Calculated properties

crystal & symmetry & theory & magnetic moment [μB/atom] \\
\hline
tetragonal Ru₂Co₂Cu₂AlGa & P4mm, no. 99 & hybrid DFT (HSE06) & 0.6 \\
Mn2NiPdAl4 & Pmmm & SOGGA & 0.5 \\